First-principles data

compound, symmetry, system, theory, remark, electron effective mass m* [mₑ]
monoclinic TaCl₃Br, No. 12, -, rev-vdW-DF2, -, 1.89
monoclinic MgZn₃STe₃, No. 6, -, DFT (PBEsol), -, 0.12
Sr2CdO3, Immm, -, DFT (r2SCAN), -, 0.34
orthorhombic ScAsO₄, No. 63, -, revTPSS, -, 0.77
orthorhombic Ca₂HfThBr₁₂, No. 25, -, r2SCAN+D3(BJ), -, 1.35
monoclinic YIn₅O₉, No. 8, -, DFT (r2SCAN), -, 0.23
orthorhombic ZnAlNO, No. 29, -, DFT (PBEsol), -, 0.28
trigonal FrAgSnF₆, No. 149, -, hybrid DFT (HSE06), -, 0.59
rhombohedral B₆Sb, No. 166, -, DFT (r2SCAN), -, 0.22
cubic NbCoSi, No. 216, -, DFT (r2SCAN), -, 0.23
triclinic CaNbO₄, No. 2, -, DFT (r2SCAN), doubtful, 2.33
Mn2GeBr6, C2/m, "sheet, 1 layer", rVV10, -, 1.58